First-principles data

r²SCAN gives GaZn2Rh in P4/mmm, No. 123 a volume of 13.7 A^3/atom. PET-OMat-S (machine-learned potential) gives In3GaP3Sb in R3m (-3% uniaxial strain along [1-100]) a lowest optical phonon frequency at Γ (imaginary shown as negative) of 36.20 cm-1. HISS predicts that In2Al2P3Sb in R3m (+2% biaxial strain in the (11-20) plane) has a theoretical smallest direct gap of 1.246 eV, a strain-induced change in total energy of 9.453 meV atom⁻¹ and a direction-averaged in-plane stress σ_ip (positive for tension) of 2.999 GPa. HSE06 gives TiHf2 in Cmmm a theoretical energy band gap of 0.00 eV. SCAN gives AlTa2Zr3C2 in P3m1, No. 156 a N(E) within ~0.2 eV of E_F of 0.615 states/eV per atom. PBEsol gives Li2InGaS4 in I-4 a theoretical smallest direct gap of 2.529 eV. r²SCAN predicts that Al2Sr3As4 in C2/c, No. 15 has a static ε_r of 15.5. CAM-B3LYP gives SrGeSb2O8 in C2/m, No. 12 a volume of 14.6 A^3/atom.